Compound, Case, Theory, Result
gaseous HfCl4(PH3), -, PBE0-D3(BJ), "smallest Hf-Cl interatomic distance, central atom to ligand 2.324 Å; maximum centre–ligand Hf–Cl bond distance 2.336 Å; Hf-P bond distance, center to ligand 2.849 Å; intrinsic atomic orbital partial charge on the central hafnium 1.15 e; net Bader charge on the Hf center 2.43 e"
gaseous HfCl3(dmp), dmp: 3-dimethylaminopropyl, PBE0-D3(BJ), "smallest Hf-Cl interatomic distance, central atom to ligand 2.344 Å; maximum centre–ligand Hf–Cl bond distance 2.363 Å; Hf-C bond distance, center to ligand 2.215 Å; Hf-N bond distance, center to ligand 2.420 Å; intrinsic atomic orbital partial charge on the central hafnium 1.28 e; net Bader charge on the Hf center 2.41 e"
gaseous HfCl4(OMe2)⁻, "doublet, anion of: tetrachloro(dimethyl ether)hafnium", ωB97X-D3(BJ), minimum Hf–Cl distance between central atom and ligand 2.417 Å; max. central atom-ligand distance d(Hf-Cl) 2.469 Å; interatomic distance d(Hf-O) 2.429 Å; minimum bond angle θ(Cl–Hf–Cl) 93 °; maximum bond angle θ(Cl-Hf-Cl) 149 °; minimum Cl-Hf-O angle 79 °
gaseous HfCl4(NHMe2)⁺, "doublet, in loosely held pieces, cation of: tetrachloro(dimethylamine)hafnium", ωB97X-D3(BJ), d_min(Hf–Cl) 2.292 Å; interatomic distance d(Hf-N) 4.233 Å
gaseous HfCl4(SMe2)⁺, "doublet, cation of: tetrachloro(dimethyl sulfide)hafnium", ωB97X-D3(BJ), minimum Hf–Cl distance between central atom and ligand 2.288 Å; max. central atom-ligand distance d(Hf-Cl) 2.368 Å; interatomic distance d(Hf-S) 3.632 Å; minimum bond angle θ(Cl–Hf–Cl) 104 °; maximum bond angle θ(Cl-Hf-Cl) 113 °; minimum Cl-Hf-S angle 54 °